Simulation summary

* Ba2CaMoO6 (space group No. 87), V_{Ba}^0 defect, 40-atom cell, μi = μi(pure element): PBE ΔEf 8.04 eV
* TiIrO4 (space group Cmmm), neutral Ti-on-Ir antisite, 24-atom cell, from the pure elements: PBE ΔEf -6.76 eV
* Ta2NbCN2 (space group No. 1), V_{Ta}^0 defect (3-fold site), 36-atom cell, μi = μi(pure element): PBEsol (remark: doubtful: it includes the strain energy of another functional's geometry) ΔEf 5.68 eV
* Cd2SeTe (space group R3m), neutral Se-on-Te antisite, under -1.2% of biaxial strain in the (0001) plane ({111} on the underlying cubic axes), 28-atom cell, from the pure elements: PBE ΔEf -0.42 eV
* MgS (space group No. 186), Mg_{i}^0 defect, S-rich case, periodic cell with 64 atoms: PBEsol ΔEf 6.05 eV
* Ti2CN (space group No. 123), V_{N}^0 defect, 32-atom cell, μi = μi(pure element): LDA (remark: doubtful: it includes the strain energy of another functional's geometry) ΔEf 3.42 eV
* W4Mo3 (space group No. 139), V_{W}^0 defect (next to 8 Mo), W-rich case, periodic cell with 35 atoms: PET-OMAD-S (machine-learned potential) ΔEf 3.20 eV
* orthorhombic BiVO4, Va_{O}^0 defect (2-fold site), 48-atom cell, μi = μi(pure element): r2SCAN (remark: doubtful: it includes the strain energy of another functional's geometry) ΔEf 4.02 eV
* α-GeTe (space group R3m), neutral Ge-on-Te antisite, under -1.5% of biaxial strain in the (0001) plane, 32-atom cell, Ge-rich: r2SCAN (remark: doubtful: it includes the strain energy of another functional's geometry) ΔEf 1.17 eV
* TaS2 (space group No. 166), O_{i}^0 defect, S-rich case, periodic cell with 24 atoms: MACE-MPA-0 (machine-learned potential) (remark: doubtful: it includes the strain energy of another functional's geometry) ΔEf 0.35 eV
* MnB2 (space group No. 191), H_{i}^0 defect, B-rich case, periodic cell with 24 atoms: LDA (remark: doubtful: it includes the strain energy of another functional's geometry) ΔEf 1.73 eV
* TaMoSe4 (space group No. 187), V_{Mo}^0 defect, 24-atom cell, μi = μi(pure element): r2SCAN (remark: doubtful: it includes the strain energy of another functional's geometry) ΔEf 5.26 eV
* CdHgZn4Te6 (space group No. 156), Zn_{Te}^0 defect (site 5 of 6), 36-atom cell, μi = μi(pure element): rev-vdW-DF2 (remark: doubtful: it includes the strain energy of another functional's geometry) ΔEf 2.03 eV
* Al2TeSe, Te_{Se}^0 defect in a sheet, 36-atom cell, μi = μi(pure element): PBE+D3(BJ) (remark: doubtful: it includes the strain energy of another functional's geometry) ΔEf 0.63 eV
* willemite-II Si3N4 (space group I-43d), neutral H interstitial, 28-atom cell, Si-rich: PBE (remark: doubtful: it includes the strain energy of another functional's geometry) ΔEf 3.47 eV
* RuCu2Al6 (space group P-3m1), neutral Ru vacancy, 36-atom cell, from the pure elements: r2SCAN ΔEf 1.52 eV
* TiTaSi4 (space group No. 38), V_{Si}^0 defect (site 2 of 4), 30-atom cell, μi = μi(pure element): PBEsol ΔEf -0.21 eV
* Li2PdH4 (space group I4/mmm), neutral H vacancy, 28-atom cell, from the pure elements: vdW-DF-C09 (remark: doubtful: it includes the strain energy of another functional's geometry) ΔEf 1.25 eV
* NbSiC2 (space group No. 160), V_{Si}^0 defect, 28-atom cell, μi = μi(pure element): MACE-MPA-0 (machine-learned potential) (remark: doubtful: it relaxed to a cell whose proportions differ from the given one's by over 8%) ΔEf 4.70 eV
* Ni2Zn3Si (space group No. 227), V_{Ni}^0 defect, 24-atom cell, μi = μi(pure element): PET-OMat-S (machine-learned potential) ΔEf 1.52 eV
* Mg4SiGe (space group R-3m), neutral Ge-on-Si antisite, under +1.6% of biaxial strain in the (0001) plane ({111} on the underlying cubic axes), 24-atom cell, from the pure elements: r2SCAN (remark: doubtful: it includes the strain energy of another functional's geometry) ΔEf -0.46 eV
* Sb2STe2 (space group R3m), neutral Sb vacancy (3-fold site), 35-atom cell, from the pure elements: vdW-DF-cx (remark: doubtful: it includes the strain energy of another functional's geometry) ΔEf 1.91 eV
* Ag2AlGaTe4 (space group No. 82), Al_{i}^0 defect, 32-atom cell, μi = μi(pure element): WC (remark: doubtful: it includes the strain energy of another functional's geometry) ΔEf 0.75 eV
* Cu2GaInO4 (space group No. 164), V_{Ga}^0 defect, 32-atom cell, μi = μi(pure element): LDA (remark: doubtful: it includes the strain energy of another functional's geometry) ΔEf 6.66 eV
* Ba2LaSbO6 (space group R-3), neutral Sb-on-La antisite, 40-atom cell, from the pure elements: PET-OMat-S (machine-learned potential) ΔEf 5.99 eV
* SrAu2O4 (space group No. 88), V_{Au}^0 defect, 28-atom cell, μi = μi(pure element): PBE+D3(BJ) (remark: doubtful: it includes the strain energy of another functional's geometry) ΔEf 4.33 eV
* HfSnO4 (space group No. 65), V_{O}^0 defect (next to 1 Hf and 2 Sn), 24-atom supercell at +1.6% (100) epitaxial strain ({110} in tetragonal indexing), pure-element chemical potentials: MACE-MPA-0 (machine-learned potential) ΔEf 4.51 eV
* SnSi3 (space group No. 156), Sn_{i}^0 defect, Sn-rich case, periodic cell with 36 atoms: LDA (remark: doubtful: it includes the strain energy of another functional's geometry) ΔEf 1.63 eV
* Mg3Cu2As2Te (space group P4/mmm), neutral Cu interstitial, 32-atom cell, from the pure elements: PBEsol ΔEf 0.36 eV
* WSiC2 (space group No. 186), V_{W}^0 defect, 32-atom cell, μi = μi(pure element): RPBE (remark: doubtful: it includes the strain energy of another functional's geometry) ΔEf 1.93 eV
* SnSiGe2 (space group No. 122), Si_{Ge}^0 defect, in-plane strain: -3% biaxial, plane: (001), cell size: 32 atoms, μi = μi(pure element): PET-MAD-S 1.6+D3(BJ) (machine-learned potential) ΔEf 0.09 eV
* HfZrC2 (space group No. 166), V_{Zr}^0 defect, 28-atom cell, μi = μi(pure element): PBE ΔEf 9.04 eV